Simulation summary

compound, system, functional, remark, result
transformation of S(O)2(OH)(OOH) plus SiH(OH)(GeH3)2 into H2SO4 plus SiH(OH)(GeH3)(OGeH3) under aqueous conditions, "1 molar in pure water, molecules treated as undissociated, explicit solvent omitted", r2SCAN-D4/SMD//B3LYP-D4, checked against only a few measurements, free energy of reaction ΔGr (T = 25 °C) -459.1 kJ/mol
transformation of H2O plus Si(OH)3(SbH2) into Si(OH)4 plus SbH3 under aqueous conditions, "1 molar in pure water, molecules treated as undissociated, explicit solvent omitted", ωB97M-V/C-PCM//B3LYP-D4, checked against only a few measurements, free energy of reaction ΔGr (T = 25 °C) -101.3 kJ/mol
transformation of S(O)2(OH)(OOH) plus SiH(OSiH3)3 into H2SO4 plus Si(OH)(OSiH3)3 under aqueous conditions, "1 molar in pure water, molecules treated as undissociated, explicit solvent omitted", LC-ωPBE-D3(BJ)/SMD//B3LYP-D4, checked against only a few measurements, free energy of reaction ΔGr (T = 25 °C) -469.3 kJ/mol
transformation of HCl plus Ge(OH)(OGeOH) into GeCl(OH) plus Ge(OH)2 under aqueous conditions, "1 molar in pure water, molecules treated as undissociated, explicit solvent omitted", DLPNO-CCSD(T)/CBS//B3LYP-D4 plus ωB97M-V/SMD solvation, checked against only a few measurements, free energy of reaction ΔGr (T = 25 °C) -42.1 kJ/mol
transformation of NH2OH plus SiH(SiH3)(OSiH3)2 into SiH(ONH2)(OSiH3)2 plus SiH4 under aqueous conditions, "1 molar in pure water, molecules treated as undissociated, explicit solvent omitted", r2SCAN-D4/SMD//B3LYP-D4, checked against only a few measurements, free energy of reaction ΔGr (T = 25 °C) -114.7 kJ/mol
transformation of HBr plus Cd(OH)(SeH)(H2O)2 into CdBr(OH)(H2O)2 plus SeH2 under aqueous conditions, "1 molar in pure water, molecules treated as undissociated, explicit solvent omitted", LC-ωPBE-D3(BJ)/SMD//B3LYP-D4, checked against only a few measurements, free energy of reaction ΔGr (T = 25 °C) -46.6 kJ/mol
transformation of Si(OH)2(CH3)2 plus HF into CH4 plus SiF(OH)2(CH3) under aqueous conditions, "1 molar in pure water, molecules treated as undissociated, explicit solvent omitted", PBE0-D3(BJ)/SMD//B3LYP-D4, checked against only a few measurements; the continuum hydrates HF too weakly, free energy of reaction ΔGr (T = 25 °C) -137.0 kJ/mol
the aqueous reaction H2O2 + Ti(NH2)3(NHTi(NH2)3) → Ti(NH2)4 + Ti(NH2)3(OOH), "undissociated molecules at 1 mol/L in pure water, no explicit solvent", LC-ωPBE-D3(BJ)/SMD//B3LYP-D4, checked against only a few measurements, free energy of reaction ΔGr (T = 25 °C) -48.7 kJ/mol
aqueous transformation of the reactants HCl and Ga(OH)2(NHGaCl2(H2O))(H2O) into the products Ga(OH)2(NH2)(H2O) and GaCl3(H2O), "1 molar in pure water, molecules treated as undissociated, explicit solvent omitted", r2SCAN-D4/SMD//B3LYP-D4, checked against only a few measurements, free energy of reaction ΔGr (T = 25 °C) -56.6 kJ/mol
transformation of S(O)2(OH)(OOH) plus SiH(SiH3)2(OSiH3) into H2SO4 plus SiH(SiH3)(OSiH3)2 under aqueous conditions, "1 molar in pure water, molecules treated as undissociated, explicit solvent omitted", ωB97M-V/C-PCM//B3LYP-D4, checked against only a few measurements, free energy of reaction ΔGr (T = 25 °C) -551.5 kJ/mol
the aqueous reaction H2O2 + Sn(OH)3(OSnF3) → SnF3(OOH) + Sn(OH)4, "undissociated molecules at 1 mol/L in pure water, no explicit solvent", ωB97M-V/SMD//B3LYP-D4, checked against only a few measurements, free energy of reaction ΔGr (T = 25 °C) 25.6 kJ/mol; ΔE_rxn (electronic) 36.4 kJ/mol
transformation of Si(NH2)3(SiH3) plus H2O2 into Si(NH2)3(OSiH3) plus H2O under aqueous conditions, "1 molar in pure water, molecules treated as undissociated, explicit solvent omitted", DLPNO-CCSD(T)/CBS//B3LYP-D4 plus ωB97M-V/SMD solvation, checked against only a few measurements, free energy of reaction ΔGr (T = 25 °C) -556.2 kJ/mol
aqueous reaction Si(CH3)3(OSi(OH)3) + H3PO4 → Si(OH)(CH3)3 + Si(OH)3(OP(O)(OH)2), "1 molar in pure water, molecules treated as undissociated, explicit solvent omitted", ωB97M-V/SMD//B3LYP-D4, checked against only a few measurements, free energy of reaction ΔGr (T = 25 °C) 13.1 kJ/mol; ΔE_rxn (electronic) 12.7 kJ/mol
transformation of HBr plus Zn(OH)(TeH)(H2O)2 into ZnBr(OH)(H2O)2 plus TeH2 under aqueous conditions, "1 molar in pure water, molecules treated as undissociated, explicit solvent omitted", ωB97M-V/C-PCM//B3LYP-D4, checked against only a few measurements, free energy of reaction ΔGr (T = 25 °C) -44.5 kJ/mol
conversion of H2O2 + Si(OH)3(OSc(OH)2(H2O)) to Sc(OH)2(OOH)(H2O) + Si(OH)4 in water, "1 molar in pure water, molecules treated as undissociated, explicit solvent omitted", ωB97M-V/C-PCM//B3LYP-D4, checked against only a few measurements, free energy of reaction ΔGr (T = 25 °C) 8.7 kJ/mol
solution-phase reaction H3PO4 + Ge(OH)2(GeH3)(OGeH3) → P(O)(OH)2(OGe(OH)2(GeH3)) + GeH3(OH) (solvent: water), "1 molar in pure water, molecules treated as undissociated, explicit solvent omitted", ωB97M-V/SMD//B3LYP-D4, checked against only a few measurements, free energy of reaction ΔGr (T = 25 °C) -12.7 kJ/mol; ΔE_rxn (electronic) -19.9 kJ/mol